BEEF-vdW run on MgPb5Cu4In4 (C2/m) (remark: doubtful: it includes the strain energy of another functional's geometry) finished: ΔE_mix vs. Cmmm Mg3Cu2In2 and Cmmm Pb3Cu2In2 = -1.593 meV per atom
DFT-PBEsol run on Mg2PbCu2In2 (C2/m) (remark: doubtful: the cell and its end members may not have kept one structure) finished: ΔE_mix vs. Cmmm Mg3Cu2In2 and Cmmm Pb3Cu2In2 = -19.49 meV per atom